Compound & Space group & Case & Functional & Density of states within about 0.4 eV of the Fermi level [states/eV per atom] \\
\hline
MgCdRh$_{8}$Zn$_{4}$Ge$_{2}$ & #139 & - & BEEF-vdW & 0.352 \\
Cu$_{3}$SbS$_{4}$ & #215 & substitutional Mg on the Cu site (Mg$_\text{Cu}$), sublattice concentration 1/12 & DFT-r2SCAN & 0.269 \\
Sr$_{2}$Pt$_{3}$NiAl$_{4}$ & #115 & - & DFT-PBEsol & 0.536 \\
PtPd$_{3}$P & #12 & - & vdW-DF & 0.472 \\